Computed values

## polar orthorhombic HfO$_2$ (space group Pca2_1) with 3.12% of the cations replaced by Ca and 3.12% by Mo, zero stress, one Hf$_{30}$CaMoO$_{64}$ special quasirandom structure (SQS)
r²SCAN results
remark: not checked against measurements
direction-averaged optical permittivity: 4.81

## a shorted capacitor of polar (Pca21) HfO2 (111) between Ru(0001) electrodes, 6 cation planes thick, hcp Ru strained to fit the film, abrupt single-domain model, polarization counted from cubic fluorite, with 1/2 N added for each outermost cation at its top interface, polarized toward the top interface
PBEsol on r2SCAN+rVV10 geometries results
remark: the same calculation in HSE06 missed its lab check
n-type SBH (polarization away from the interface): 1.88 eV
n-type Schottky barrier with polarisation pointing towards the interface: 2.20 eV
hole injection barrier at the electrode from which the polarization points away: 2.52 eV
hole SBH at the interface on the head side of the polarization vector: 2.20 eV

## Si$_2$CN$_4$ [Aea2, orthorhombic], La-on-Si substitution ($\mathrm{La_{Si}}$)
r2SCAN with HSE06 band edges + a polaron self-interaction correction results
remark: the carriers may be the host's own; such peaks were too low in GaN; this method missed its lab check on levels
free-to-bound emission peak (radiative electron capture, initial q = 0): 3.09 eV

## a single Au adatom on Cu(110)
r2SCAN+rVV10 results
remark: this method missed its lab check on metal adatoms
adsorption energy referenced to the isolated gas-phase atom (negative if bound): -4.029 eV

## C$_2$H$_6$ adsorbate on a clean wurtzite ZnO(10$\bar{1}$0) slab, molecularly adsorbed at 0.75 per nm²
r2SCAN+rVV10 results
adsorption energy, defined as E(adsorbate/surface) − E(surface) − E(free adsorbate): -0.47 eV

## Cs single atom + V_S(top) + V_S(bottom), same column, in free-standing 1H-NbS$_2$ monolayer, at its landing site
rev-vdW-DF2 results
Bader effective charge of Cs, positive for electron loss: 0.87 e
Hirshfeld moment on Cs: 0.00 Bohr magnetons
total magnetization: 0.0 Bohr magnetons
shortest Cs-S distance: 3.82 angstrom
shortest Cs-Nb distance: 4.14 angstrom

## reaction Ru(CH2CHCH2)2(cod)* → Ru(CH2CHCH2)(cod)* + CH2CHCH2* on Ru(0001) precovered with 1.9 CH2CHCH2 per nm², 1.59 nm² cell, cod: 1,5-cyclooctadiene
harmonic transition-state theory on r2SCAN+rVV10//rev-vdW-DF2 results
remark: the same calculation in rev-vdW-DF2 missed its lab check on clean surfaces' barriers; the path may rise further; a lower path may have been missed; any barrier to entering the layer is left out; only an estimate, as no saddle converged; may be too fast, as any rise to the separated fragments isn't counted
decadic logarithm of the reactive sticking coefficient at 300 °C in the absence of blocking by the layer: 0.0

## InGaZnO4 [P2/m], interstitial F, Ga and Zn ordered in rows, charge +2, spin 3/2, about Cs symmetry, nucleus: In with 6 O at 2.14 to 2.25 Å, 7.38 Å from the atom with the most spin, mean of 2 alike
DD-PBE0 on HSE06 geometries results
remark: the isotropic part lacks core polarization
Fermi contact hyperfine parameter a of ¹¹⁵In: -4.09 MHz
axial component of the ¹¹⁵In hyperfine tensor, (A∥ − a$_{iso}$)/2: 0.06 MHz

## m-ZrO$_2$, F–Y complex ($\mathrm{F_{O}}$–$\mathrm{Y_{Zr}}$), charge +1, spin 1/2, on the O site with 3 Zr at a mean 2.09 Å, about C1 symmetry, nucleus: Zr with 7 O at 2.06 to 2.27 Å, 4.3 Å from the atom with the most spin
r2SCAN on HSE06 geometries results
⁹¹Zr nuclear quadrupole coupling constant (NQCC): -32.7 MHz
Voronoi atomic spin population ρ: -0.001 electrons

## monoclinic HfO2 [P21/c], Si on Hf's site next to Sr on Hf's site, in its lowest form at each charge
DD-r2SCAN results
remark: not checked against measurements
lowest eigenvalue of the elastic dipole tensor in charge state -2, with the Fermi level at the VBM (positive for lattice expansion): 0.6 eV
second-largest principal value of the elastic dipole tensor P$_{ij}$ at q = -2 with the Fermi level at the valence band edge (positive sign for expansion): 21.1 eV
largest elastic dipole eigenvalue at charge -2, Fermi energy at the valence-band maximum (positive if the lattice expands): 27.3 eV

## hydrolytic cleavage of the tungsten–oxygen bond of the WO$_3$ model compound WO$_2$(OH)-OWO$_2$OH by H$_3$O⁺ in aqueous acid, reactants plus 4 explicit H2O, etchant conc. 1 M, hydrolysis route
ωB97M-V/SMD//B3LYP-D4 results
remark: this method missed its lab check; the vibrations don't confirm a saddle; includes the metal's uptake of water; the metal may hold too few waters; forms with a further bridge, which can be much lower, were left out
Gibbs free energy of activation for W–O bond cleavage at 25 °C relative to the separated reactants: 7.9 kJ mol⁻¹

## α-cristobalite SiO$_2$(101) surface with 4.9 single silanol groups per nm², band of the Hf-Cl stretch of Cl bonded to Hf (mixed with the torsion of OH bonded to Si; one mode per cell) at the reacting site after the step O-HfCl3* + O → O-HfOCl2* + Cl (earlier: HfCl4 binds at O-H and loses Cl as HCl), cell area 1.6 nm²
GGA-PBEsol results
remark: not checked against measurements; the product may have lower forms; less sure, as it couples to atoms that were held
IR intensity per cell with the field normal to the surface: 0.8 km/mol

## non-crystalline In-Ga oxide of metal composition In:Ga = 3:1, O atom (bonded to 1 In and 2 Ga at 1.83 to 2.17 Å), pristine, quenched model 6
r²SCAN results
remark: such values missed their lab check; a learned potential made the glass
¹⁷O quadrupolar coupling constant C_Q: 4.66 MHz
asymmetry parameter η of the electric field gradient tensor: 0.87

## hydroxylated β-Ga2O3(010), with 5.8 terminal OH and 5.8 bridging OH per nm², reaction O-InMe(dmp)* + H2O → O-In(OH)(dmp)* + CH4 (co-reactant's ligand exchange; following O-H* + InMe2(dmp) → O-InMe(dmp)* + CH4; the grafted In is bonded to two OH of the surface; dmp = 3-dimethylaminopropyl), 1.37 nm² cell
transition-state theory on rev-vdW-DF2//r2SCAN+rVV10 results
remark: r2SCAN+rVV10 missed its lab check on barriers; a higher saddle may lie on the way; the barrier may be largely the molecule's release from another site
decadic logarithm of the rate per available site in 1/s, from the gas phase over the barrier, at 1 Torr and 100 °C: -7.0
decadic logarithm of the rate per available site in 1/s, from the gas phase over the barrier, at 1 Torr and 200 °C: -5.3
decadic logarithm of the rate per available site in 1/s, from the gas phase over the barrier, at 1 Torr and 300 °C: -4.2
decadic logarithm of the rate per available site in 1/s, from the gas phase over the barrier, at 1 Torr and 400 °C: -3.4
log10 k (s⁻¹) for barrier crossing from the adsorbed state, 100 °C: -4.2
log10 k (s⁻¹) for barrier crossing from the adsorbed state, 200 °C: -0.8

## WC [P-6m2], WC-type structure, in tension along [10-11], other stresses relaxed
RPBE results
remark: the same calculation in r2SCAN missed its lab check
theoretical tensile strength, taken at the first true-stress peak: 43.8 GPa

## adsorbate-free Co(0001), N atom (bonded to H, C and N) of intact adsorbed benzotriazole, coverage 1.19 × 10¹⁴ cm⁻²
PBEsol ΔSCF on r2SCAN+rVV10 geometries results
remark: its lab check passed, but had no case like this
N 1s core-level binding energy (CLBE, Fermi-level reference, aligned to one measured peak): 400.45 eV

## 4H-SiC(11$\bar{2}$0)/SiO$_2$ interface structure, O vacancy (charge 0; 2.0 Å into the amorphous SiO2 from the interface; nearest its centre are Si at 1.4 Å, Si at 1.6 Å and O at 2.1 Å) in a stack
PBEsol on HSE06 geometries results
remark: atoms' shifts narrowly missed their lab check; one small model of the interface
initial-state contribution to the defect-induced Si 2p binding-energy shift of an atom 1.4 Å from the defect's center: -0.29 eV
initial-state contribution to the defect-induced Si 2p binding-energy shift of an atom 1.6 Å from the defect's center: -0.30 eV
initial-state contribution to the defect-induced O 1s binding-energy shift of an atom 2.1 Å from the defect's center: 0.04 eV
initial-state contribution to the defect-induced O 1s binding-energy shift of an atom 2.5 Å from the defect's center: -0.04 eV
initial-state contribution to the defect-induced O 1s binding-energy shift of an atom 2.6 Å from the defect's center: -0.04 eV
initial-state contribution to the defect-induced O 1s binding-energy shift of an atom 2.7 Å from the defect's center: -0.06 eV

## one F atom on free-standing monolayer h-BN with a four-atom hole (one B and its three neighbours)
rev-vdW-DF2 on r2SCAN+rVV10 geometries results
remark: barely checked against measurements
binding energy E$_b$ at the lowest-energy site (with respect to the isolated atom, positive for binding): 4.14 eV
E(adsorbed) − E(sheet) − ½E(F$_2$), deepest site: -2.97 eV
lowest-energy-site energy relative to adsorption on the pristine layer: -2.06 eV

## H-terminated Si(001)-(2×1) except at the reaction site, reaction P(SiH3)3(g) → P(SiH3)2* + SiH3* (dissociative adsorption) at neighbouring atoms of two dimers in one row (bare Si and bare Si), 2.36 nm² surface cell
r2SCAN+rVV10 results
remark: not checked against measurements
E$_{ads}$ before reaction (negative = bound): -1.41 eV
E(product) − E(separated reactants): -2.78 eV

## interstitial Ge in amorphous Ta$_3$N$_5$, charge q = +2, E$_F$ − E$_{VBM}$ = E$_g$/2, mean of the per-cell minimum-energy sites
r2SCAN+rVV10 on r2SCAN geometries results
remark: not checked against measurements; a learned potential made the glass; charge or spin leaves the guest in some cells
heat of solution relative to bulk Ge: -0.91 eV
E$_{sol}$ (ref. free Ge atom): -4.97 eV

## Ge(001)-(2×1), bare except at the reaction site, reaction Al(CH3)2* → AlCH3* + CH3* (decomposition of an adsorbed fragment; the group's CH3 moves to a surface Ge atom that is three or more bonds from its site, and its Al atom bonds to a surface Ge atom that is two bonds from its site) at the two atoms of one dimer (Ge-Al(CH3)2 and Ge-CH3), 2.56 nm² surface cell
transition-state theory on RPBE//r2SCAN+rVV10 results
remark: r2SCAN+rVV10 missed its lab check on barriers; a state with two lone dangling bonds may have a lower, spin-polarized form
log10(k/s⁻¹) at 300 °C: 5.8
log10(k/s⁻¹) at 400 °C: 6.7
log10(k/s⁻¹) at 500 °C: 7.4

## an O vacancy near the interface of SiO2 on the polar faces of Al0.25Ga0.75N, 5.6 Å into the amorphous SiO2 from interface 1, the metal face, (0001), of Al0.25Ga0.75N against SiO2, at a site bonded to 2 Si
TASK results
remark: one site in one model; not converged with the cell's size; the same calculation in HSE06 missed its lab check
effective correlation energy U (negative for negative-U behavior), charge state +1: 0.47 eV

## α-AlF3(01-12) at its sixfold site, reaction Al* + F* + Hacnac(g) → Al(acnac)* + HF(g) (acnac = 4-iminopent-2-en-2-olate) at a top Al atom (originally bonded to 6 F), 1.92 nm² cell
rev-vdW-DF2//r2SCAN+rVV10 results
remark: not checked against measurements
ΔE$_{uptake}$ of the ligand: -0.81 eV

## Ti [P6$_3$/mmc, hexagonal], cleavage fracture on (10$\bar{1}$1) planes, bulk interplanar distance at the cut d = 1.86 Å
r²SCAN results
remark: in r2SCAN the structure is unstable, or nearly so, even before it's strained; r2SCAN probably overstates the clean faces' magnetism
unrelaxed separation energy at an opening displacement of 0.15 Å: 0.080 J/m^2
unrelaxed separation energy at an opening displacement of 0.3 Å: 0.276 J/m^2
unrelaxed separation energy at an opening displacement of 0.45 Å: 0.505 J/m^2
unrelaxed separation energy at an opening displacement of 0.6 Å: 0.734 J/m^2
unrelaxed separation energy at an opening displacement of 0.8 Å: 1.082 J/m^2
unrelaxed separation energy at an opening displacement of 1.05 Å: 1.553 J/m^2